Q: What does r²SCAN give for intermetallic V<sub>2</sub>Co<sub>3</sub>Rh<sub>3</sub> in Pmmm, no. 47?
A: The interband ε<sub>2</sub> at 0.5 eV is 66, the interband ε<sub>2</sub> at 0.75 eV is 53, the interband ε<sub>2</sub> at 1 eV is 49, the interband ε<sub>2</sub> at 1.25 eV is 48, the interband ε<sub>2</sub> at 1.5 eV is 52 and the interband ε<sub>2</sub> at 2 eV is 46.